First-principles data

formula, symmetry, functional, remark, result
Ti(SO₄)₂ (titanium(IV) sulphate), R3, r²SCAN, -, energy offset between the first and second valence bands 0.00 eV
LaPt₂Ga₂, P4/nmm, r²SCAN, -, cell volume per atom 20 Å³ per atom
MnNiRhZn, F-43m, r²SCAN, -, color coordinate L* 77; CIELAB a* 2; b* (CIELAB color) 6; C* 7
YScAl, Cmcm, r²SCAN, -, average QTAIM charge of Y 1.29 e; average QTAIM charge of Al -1.90 e
Hf₂Pt₂AlBi, I-42d, HSE06, -, calculated min. direct gap 1.14 eV; calculated band gap including spin-orbit coupling 1.03 eV; calculated minimum direct band gap with spin-orbit coupling 1.03 eV
ScTiPdPt, F-43m, r²SCAN, -, unscreened Drude plasma energy 4.88 eV; energy of the lowest-lying plasmon 11.29 eV; plasmonic figure of merit −ε′/ε″ at 633 nm 0.85; fraction of incident sunlight absorbed by an opaque specimen 40 %; daylight transmittance of a 10 nm film 54 %; absorptive part ε_2 of the interband dielectric function averaged from 800 to 2500 nm 32
C₁₄H₁₂FNO₂, Pc, r²SCAN+rVV10, -, n-type DOS effective mass 15 m_e; N_c at 300 K 1.5e+21 cm^-3; energy difference between the first and second conduction bands 0.00 eV; m_h 14 m_e; valence-band density-of-states effective mass 9.1 m_e; VB effective density of states at 300 K 6.9e+20 cm^-3
YAu3Ga3, P21/m, r²SCAN, -, reflectance at a wavelength of 450 nm 58 %; reflectance at a wavelength of 550 nm 59 %; reflectance at a wavelength of 633 nm 60 %; reflectance at a wavelength of 650 nm 60 %
C8H17ClF2N3O2P, P-1, HSE06, -, calculated min. direct gap 5.34 eV; calculated band gap including spin-orbit coupling 5.34 eV
Au₂GaGe, R3m, r²SCAN, -, absolute value of eQV_zz/h at the germanium nucleus 8.38 MHz; max. NQR freq. (Ge) 1.40 MHz
simmonsite Na₂LiAlF₆, -, r²SCAN, -, bandgap pressure coefficient α_P 103 meV/GPa; calculated dE_g/d ln V -6.78 eV; calculated V(∂E_g^dir/∂V) -6.79 eV; bulk modulus 66.0 GPa
Ag₂TaF₈, C2/m, r²SCAN+rVV10, -, magnetic moment per atom 0.1 μ_B/atom
V₆GaSn, Pm-3, r²SCAN, -, 5s-projected electron count per Sn site in the occupied bands 1.3; barycentre of the filled part of the Sn 5s band referenced to the Fermi energy -8.72 eV; 5p-projected electron count per Sn site in the occupied bands 3.3; barycentre of the filled part of the Sn 5p band referenced to the Fermi energy -3.50 eV
Mg₃In₂S₆, P3m1, r²SCAN+rVV10, -, energy offset between the first and second valence bands 0.12 eV
Ca8ZnSn2, C2/m, r²SCAN, -, cell volume per atom 33 Å³ per atom
Ba₃Sb₂O₆, C2/m, r²SCAN, -, average QTAIM charge of Ba 1.57 e; average QTAIM charge of Sb 1.81 e; average QTAIM charge of O -1.39 e
Tm₅In₃, P6₃/mcm, r²SCAN, -, N(E_F) 1.09 per eV per atom
Ca2Pd3Ga4Sn, P-4m2, r²SCAN, -, reflectance at a wavelength of 450 nm 49 %; reflectance at a wavelength of 550 nm 56 %; reflectance at a wavelength of 633 nm 68 %; reflectance at a wavelength of 650 nm 69 %
Cu₃InSe₄, I-42m, r²SCAN, -, unscreened Drude plasma energy 3.58 eV; lowest of the three principal unscreened plasma energies 3.44 eV; energy of the lowest-lying plasmon 1.87 eV; above-plasmon transparency window width 0.41 eV; fraction of incident sunlight absorbed by an opaque specimen 54 %; daylight transmittance of a 10 nm film 85 %
V₅Sb₄, I4/m, r²SCAN, -, distance between the nearest vanadium and antimony atoms 2.69 Å; smallest vanadium–vanadium separation d_min 2.85 Å
V₆RuSi, Pm-3, r²SCAN, "metallic, and in good metals electrons carry most of the heat", ratio of bulk modulus to shear modulus 2.23; longitudinal wave velocity 7.17 km/s; shear wave velocity 3.80 km/s; mean sound velocity v_m 4.25 km/s; T_D 537 K; minimum lattice contribution to the thermal conductivity 1.5 W m-1 K-1
K₂TaPN₄, I-4, r²SCAN shifted to the HSE06 gap, -, zero-frequency electronic refractive index 2.11; optical permittivity ε_opt 4.44; refractive index n (λ = 589 nm) 2.18; optical birefringence (λ → ∞) 0.016; birefringence Δn at 589 nm 0.019; Abbe value 20
HfAu₄Zn₂, R-3m, r²SCAN, -, distance between the nearest gold and zinc atoms 2.61 Å; distance between the nearest hafnium and gold atoms 2.80 Å
Ga3Te3I, Pnma, r²SCAN+rVV10, -, smallest gallium–gallium separation d_min 2.44 Å; distance between the nearest gallium and iodine atoms 2.54 Å; distance between the nearest gallium and tellurium atoms 2.63 Å
VRuIrAl, F-43m, r²SCAN, -, 400–700 nm absorption cross section per volume of a sphere in water in the small-particle limit 7.1 μm²/μm³; 700–1350 nm absorption cross section per volume of a sphere in water in the small-particle limit 1.7 μm²/μm³
NaPd₄As₃, Imm2, r²SCAN, -, distance between the nearest palladium and arsenic atoms 2.44 Å; distance between the nearest sodium and palladium atoms 3.05 Å
Ba₂MgGa₃Ge₄, P-4m2, r²SCAN, -, "real part ε_1 of the complex permittivity for 633 nm light 9.3; optical dielectric constant (imaginary part, 633 nm) 20"
Na₂CaNpTe₄, P2/m, r²SCAN+rVV10, -, splitting between the top valence band and the next same-spin band 0.00 eV
ordered ScGa₀.₅Al₁.₅, Pmm2, r²SCAN, -, wavelength at the reflectance minimum 540 nm; reflectance R(λ_dip) 49 %
K7PbBi2B15O30, R32, r²SCAN, -, average Bader volume of K 21.0 Å3; average Bader volume of Pb 24.4 Å3; average Bader volume of Bi 18.6 Å3; average Bader volume of B 1.7 Å3; average Bader volume of O 17.5 Å3
MnCN2, R-3m, r²SCAN, -, "m* of holes parallel to the (001) plane 1.4 m_e; m*_h,∥c 0.47 m_e"
NiCrF6, R-3, r²SCAN+U, -, n-type DOS effective mass 11 m_e; N_c at 300 K 8.9e+20 cm^-3; energy separation to the next conduction band of the same spin 2.48 eV; energy separation to the opposite-spin conduction band minimum 1.62 eV; m_h 15 m_e; valence-band density-of-states effective mass 21 m_e